First-principles data

Y2Co17C in C2/m by r2SCAN meta-GGA => Y 4d orbital occupancy per atom 2.3, mean energy of the filled yttrium 4d states measured from the Fermi level -2.88 eV, Co 3d orbital occupancy per atom 7.7, mean energy of the filled cobalt 3d states measured from the Fermi level -2.89 eV, C 2p orbital occupancy per atom 3.5, mean energy of the filled carbon 2p states measured from the Fermi level -4.84 eV